Simulation summary

Within r2SCAN+SOC, the (110) surface of PtGaAl4 (space group I41/amd) (6.3 Å film) is found to have a density of electronic states g(E) within roughly 0.2 eV on either side of the Fermi level of 0.376 states/eV per atom.
The (001) surface of WRu$_{2}$ intermetallic (space group I4$_{1}$/amd, no. 141) (17.6 Å thick film) was studied in MVS, where its density of electronic states g(E) within roughly 0.2 eV on either side of the Fermi level equals 0.819 states/eV per atom.
Within r2SCAN meta-GGA, the (11-20) surface of TaCo2NiSi5 (space group P3m1) (5.7 Å film) is found to have a density of electronic states g(E) within roughly 0.2 eV on either side of the Fermi level of 0.512 states/eV per atom.
Bi$_{3}$Te$_{4}$ (bismuth telluride) (space group R-3m, no. 166) was studied in rev-vdW-DF2 (remark: doubtful), where its density of electronic states g(E) within roughly 0.2 eV on either side of the Fermi level equals 0.513 states/eV per atom.
Within HSE06 hybrid DFT, the (11-20) surface of Nb4AlC2As (space group P-6m2) (4.8 Å film) is found to have a density of electronic states g(E) within roughly 0.2 eV on either side of the Fermi level of 0.431 states/eV per atom.
The (110) surface of Nb$_{5}$Pd$_{4}$As$_{4}$ (niobium palladium arsenide) (space group I4/m, no. 87) (7.4 Å thick film) was studied in GGA-PBEsol, where its density of electronic states g(E) within roughly 0.2 eV on either side of the Fermi level equals 0.459 states/eV per atom.
A (100) film of Sr$_{2}$Pd$_{2}$Bi$_{3}$ intermetallic (~11 Å thick, indexed on the ordered crystal's axes) was studied in vdW-DF-cx, where its density of electronic states g(E) within roughly 0.2 eV on either side of the Fermi level equals 0.322 states/eV per atom.
The (100) surface of HfNi$_{8}$ intermetallic (space group I4/mmm, no. 139) (7.6 Å thick film) was studied in r2SCAN meta-GGA, where its density of electronic states g(E) within roughly 0.2 eV on either side of the Fermi level equals 1.081 states/eV per atom, its electron spin polarization in an energy window around E$_{F}$ equals -60.26 % and its maximum site-projected spin moment equals 0.892 Bohr magnetons.
Within GAM, Fe$_{3}$Co$_{2}$Ni$_{3}$ intermetallic (space group P4mm, no. 99) is found to have a density of electronic states g(E) within roughly 0.2 eV on either side of the Fermi level of 0.984 states/eV per atom, an electron spin polarization in an energy window around E$_{F}$ of -71.78 % and a maximum site-projected spin moment of 2.804 Bohr magnetons.
Within DFT-LDA, the (110) surface of ScTiNi$_{2}$ intermetallic (space group P4/mmm, no. 123) (8.5 Å thick film) is found to have a density of electronic states g(E) within roughly 0.2 eV on either side of the Fermi level of 0.904 states/eV per atom.
Within r2SCAN+D3(BJ), the (010) surface of Cs$_{2}$PdAuO$_{4}$ (cesium palladium gold oxide) (space group Amm2, no. 38) (7.8 Å thick film) is found to have a density of electronic states g(E) within roughly 0.2 eV on either side of the Fermi level of 0.730 states/eV per atom.
Sc$_{4}$HfCu$_{5}$ intermetallic (space group P4/mmm, no. 123) was studied in HSE06 hybrid DFT, where its density of electronic states g(E) within roughly 0.2 eV on either side of the Fermi level equals 0.648 states/eV per atom.
Ti3ZnN (space group P63/mmc) was studied in GGA-PBEsol, where its density of electronic states g(E) within roughly 0.2 eV on either side of the Fermi level equals 0.398 states/eV per atom, its Hill shear modulus equals 91.23 GPa, its VRH Young's modulus equals 226.9 GPa, its elastic constant C$_{11}$ equals 298.8 GPa, its elastic constant C$_{12}$ equals 75.49 GPa and its elastic constant C$_{13}$ equals 65.41 GPa.
CoPtNi$_{2}$Al$_{2}$ intermetallic (space group P4mm, no. 99) was studied in r2SCAN meta-GGA, where its density of electronic states g(E) within roughly 0.2 eV on either side of the Fermi level equals 0.552 states/eV per atom, its electron spin polarization in an energy window around E$_{F}$ equals -22.11 %, its Hill shear modulus equals 78.38 GPa, its VRH Young's modulus equals 206.2 GPa, its elastic constant C$_{11}$ equals 232.9 GPa and its elastic constant C$_{12}$ equals 155.4 GPa.
VMnRuZn intermetallic (space group F-43m, no. 216) was studied in r2SCAN meta-GGA (remark: doubtful), where its density of electronic states g(E) within roughly 0.2 eV on either side of the Fermi level equals 0.650 states/eV per atom, its ⟨v$_{F}$⟩ equals 2.944 10⁵ m/s, its electron spin polarization in an energy window around E$_{F}$ equals -48.34 % and its maximum site-projected spin moment equals 3.342 Bohr magnetons.
The (100) surface of SrLa$_{5}$In$_{6}$ intermetallic (space group Immm, no. 71) (8.3 Å thick film) was studied in r2SCAN+SOC, where its density of electronic states g(E) within roughly 0.2 eV on either side of the Fermi level equals 0.952 states/eV per atom.